DFT results

Formula & Symmetry & Theory & Average nearest-neighbor distance at the 2-coordinate Ir site [angstrom] \\
\hline
Zr$_4$IrPdP$_2$ & Pm & r2SCAN & 2.525 \\